First-principles data

monoclinic HfO2 (P21/c) with compensating vacancies on 3.12% of the O sites and 12.5 cat.% Al successively filling adjacent cation planes perpendicular to the b axis of the polar phase (Hf28Al4O62 periodic cell, no epitaxial constraint, relaxed lattice) was studied in DFT-r2SCAN, where its mean static k value at fixed strain equals 16.7, its smallest eigenvalue of the static εr tensor at zero strain change equals 14.4, its ε2^S (static, ε1^S ≤ ε2^S ≤ ε3^S, principal values) equals 17.0 and its ε_max^S (static, largest principal value) equals 18.6.
Within DFT-PBEsol, tetragonal (P42/nmc) ZrO2:Co with Co at a cation-site fraction of 3.12% and compensating V_O at an O-site fraction of 1.56% (zero stress, one Zr31CoO63 special quasirandom structure (SQS)) (remark: the same calculation in r2SCAN+rVV10 missed its lab check) is found to have a mean static k value at fixed strain of 50.3, a smallest eigenvalue of the static εr tensor at zero strain change of 20.6, an ε2^S (static, ε1^S ≤ ε2^S ≤ ε3^S, principal values) of 64.0 and an ε_max^S (static, largest principal value) of 66.3.
Within DFT (LDA), Pca2₁ HfO2 with 6.25% Nd on cation sites, compensated by vacancies on 1.56% of O sites ((001)-oriented film at -2% biaxial strain, single Hf30Nd2O63 special quasirandom structure) (remark: not checked against measurements) is found to have a mean static k value at fixed strain of 20.8, a static relative permittivity εr along the film normal at constant strain of 22.3, an average high-frequency dielectric constant ε∞ of 5.15, a static dielectric constant for E ∥ a (long axis), clamped cell of 18.2, an ε22(0), electronic plus ionic, at fixed strain of 21.8 and an ε33^S (static, polar axis c) of 22.3.
Within DFT-PBEsol, perovskite-type LaScO3 ((110) thin film at a biaxial misfit strain of +2%, Pnma symmetry, a ≤ b in pseudocubic notation, single-domain state at 0 K, mechanically clamped) (remark: not checked against measurements) is found to have a mean static dielectric constant ε0 of 33.4, a static dielectric constant εs normal to the film plane of 32.8, a static κ along the a axis of 31.4, a static permittivity εb of 31.4 and a c-axis static dielectric constant of 37.5.
polar orthorhombic (Pca21) HfO2 with Ti on 6.25% of the cation sites ((111) film at -1% biaxial strain, one quasi-random Hf30Ti2O64 cell) was studied in DFT-PBEsol (remark: not checked against measurements), where its mean static k value at fixed strain equals 23.3, its static relative permittivity εr along the film normal at constant strain equals 24.3, its average high-frequency dielectric constant ε∞ equals 5.30, its static dielectric constant for E ∥ a (long axis), clamped cell equals 21.0, its ε22(0), electronic plus ionic, at fixed strain equals 25.9 and its ε33^S (static, polar axis c) equals 23.1.
m-Hf0.5Zr0.5O2 (P21/c) (on a (111) polar-phase template at -2% epitaxial strain, in its own energetically favored orientation, one Hf16Zr16O64 quasirandom configuration) was studied in DFT-r2SCAN (remark: not checked against measurements; the monoclinic phase is strongly distorted), where its mean static k value at fixed strain equals 21.3, its εr,⊥ (static, clamped), long axis ~55° and twofold axis ~55° to the film's normal, normal within its acute angle equals 20.4, its average high-frequency dielectric constant ε∞ equals 4.69, its smallest eigenvalue of the static εr tensor at zero strain change equals 15.6, its ε2^S (static, ε1^S ≤ ε2^S ≤ ε3^S, principal values) equals 21.1 and its ε_max^S (static, largest principal value) equals 27.2.
Within DFT-PBEsol, tellurium-doped tetragonal-phase Hf0.5Zr0.5O2 (P42/nmc), doping level 12.5% of cation sites (zero stress, one Hf14Zr14Te4O64 special quasirandom structure (SQS)) (remark: the same calculation in r2SCAN+rVV10 missed its lab check; the tetragonal cell is distorted, and is tetragonal only on average; the cell is held, and may deform if free; functionals disagree widely) is found to have a mean static k value at fixed strain of 45.2, a smallest eigenvalue of the static εr tensor at zero strain change of 28.1, an ε2^S (static, ε1^S ≤ ε2^S ≤ ε3^S, principal values) of 43.0 and an ε_max^S (static, largest principal value) of 64.6.
Pca2₁ Hf0.5Zr0.5O2 with 6.25% Ga on cation sites, compensated by vacancies on 1.56% of O sites ((001)-oriented film at +1% biaxial strain, single Hf15Zr15Ga2O63 special quasirandom structure) was studied in DFT-PBEsol (remark: not checked against measurements), where its mean static k value at fixed strain equals 26.7, its static relative permittivity εr along the film normal at constant strain equals 29.3, its average high-frequency dielectric constant ε∞ equals 5.26, its static dielectric constant for E ∥ a (long axis), clamped cell equals 21.9, its ε22(0), electronic plus ionic, at fixed strain equals 28.9 and its ε33^S (static, polar axis c) equals 29.3.
tetragonal (P42/nmc) Hf0.5Zr0.5O2:Y with Y at a cation-site fraction of 6.25% and compensating V_O at an O-site fraction of 1.56% (on a (001) polar-phase template at 0% epitaxial strain, in its own energetically favored orientation, one Hf15Zr15Y2O63 quasirandom configuration) was studied in DFT-PBEsol (remark: the same calculation in r2SCAN+rVV10 missed its lab check; the tetragonal cell is distorted, and is tetragonal only on average; linear only in small fields), where its mean static k value at fixed strain equals 39.7, its out-of-plane static permittivity at fixed strain, fourfold axis in plane equals 42.3, its smallest eigenvalue of the static εr tensor at zero strain change equals 22.4, its ε2^S (static, ε1^S ≤ ε2^S ≤ ε3^S, principal values) equals 38.4 and its ε_max^S (static, largest principal value) equals 58.1.
Within DFT-HSE06, polar orthorhombic (Pca21) ZrO2 with Nb on 12.5% of the cation sites and compensating vacancies on 3.12% of the cation sites (stress-free, one quasi-random Zr27Nb4O64 cell) is found to have a mean static k value at fixed strain of 27.5, a static dielectric constant for E ∥ a (long axis), clamped cell of 22.6, an ε22(0), electronic plus ionic, at fixed strain of 28.4 and an ε33^S (static, polar axis c) of 31.7.
tetragonal (P42/nmc) Hf0.5Zr0.5O2 with Eu on 6.25% of the cation sites and compensating vacancies on 1.56% of the O sites (stress-free, one quasi-random Hf15Zr15Eu2O63 cell) was studied in DFT-r2SCAN (remark: the same calculation in r2SCAN+rVV10 missed its lab check; the tetragonal cell is distorted, and is tetragonal only on average), where its mean static k value at fixed strain equals 40.5, its smallest eigenvalue of the static εr tensor at zero strain change equals 21.4, its ε2^S (static, ε1^S ≤ ε2^S ≤ ε3^S, principal values) equals 45.9 and its ε_max^S (static, largest principal value) equals 54.1.
Within DFT-PBEsol, perovskite BaTiO3 with 1 Ba for Ti and 1 O vacancy in 8 formula units (lowest arrangement found, stress-free, space group Cm, pseudocubic axes a ≤ b ≤ c, single domain at 0 K and fixed strain) (remark: the same calculation in r2SCAN+rVV10 missed its lab check; a very soft mode makes the permittivity uncertain along one axis; the cell is polar, so this may be a frozen ferroelectric's response) is found to have a mean static dielectric constant ε0 of 68.2, a static κ along the a axis of 92.1, a static permittivity εb of 92.1 and a c-axis static dielectric constant of 20.6.